DFT results

Compound  Space group  System  Method  Remark  Formation energy [eV]
Ta5Mo3  #25  neutral Ta antisite on the Mo site (Ta_Mo) (next to 4 Mo and 4 Ta), Mo-rich limit, 32-atom supercell  MS-PBEl  doubtful: it includes the strain energy of another functional's geometry  0.33
Cs2Hg3Se4  C2/m  neutral Se-on-Hg antisite (next to 2 Se), 36-atom cell, from the pure elements  DFT-r2SCAN  doubtful: it includes the strain energy of another functional's geometry  1.27
Mn5Co6Ge  #71  neutral Ge antisite on the Mn site (Ge_Mn) (site 2 of 3), 24-atom simulation cell, with respect to the elemental phases  DFT-r2SCAN  -  -0.09
MoCrC  #156  neutral interstitial Cr (Cr_i), 27-atom simulation cell, with respect to the elemental phases  r2SCAN+rVV10  doubtful: it includes the strain energy of another functional's geometry  4.86
Ta4V3  #191  neutral vanadium antisite on the Ta site (14-fold site), V-rich limit, 28-atom supercell  vdW-DF3-opt2  doubtful: it includes the strain energy of another functional's geometry  0.15
ordered InAs0.25Sb0.75  #121  neutral vacant In site (Va_In), 32-atom simulation cell, with respect to the elemental phases  DFT (LDA)  doubtful: it includes the strain energy of another functional's geometry  2.71
La2Rh4AuAs3  #115  neutral La antisite on the Rh site (La_Rh) (site 2 of 3), 30-atom simulation cell, with respect to the elemental phases  r2SCAN+SOC  doubtful: it includes the strain energy of another functional's geometry  0.96
BaCuO2  #123  neutral vacant Cu site (Va_Cu), 32-atom simulation cell, with respect to the elemental phases  DFT (LDA)  doubtful: it includes the strain energy of another functional's geometry  1.50
ScTiCu4In2  #123  neutral vacant In site (Va_In) (site 1 of 2), 32-atom simulation cell, with respect to the elemental phases  DFT-HSE06  doubtful: it includes the strain energy of another functional's geometry  2.51
CsLaTe2  #166  neutral vacant Te site (Va_Te), 28-atom simulation cell, with respect to the elemental phases  DFT-PBEsol  -  3.77
Hf2TiV2Se10  #164  neutral Li interstitial (Li_i), 45-atom simulation cell, with respect to the elemental phases  rVV10  -  -1.67
Mg2GaBiO6  R3  neutral Bi vacancy, 40-atom cell, from the pure elements  PET-OMat-S (machine-learned potential)  -  8.67